Simulation summary

Q: What does r2SCAN give for Ag2 Ca1 O4 in I4_1/a, No. 88?
A: The energy above hull is 0.0 meV/atom, the cohesive energy is 3.85 eV/atom and the density is 5.99 g/cm³.

Q: What does r2SCAN give for Na3BiMg2O6 in C2/m (at 300 K)?
A: The frequency below which heat is carried in 100 nm grains (50%) is 95 cm-1 and the frequency below which heat is carried in 100 nm grains (90%) is 283 cm-1.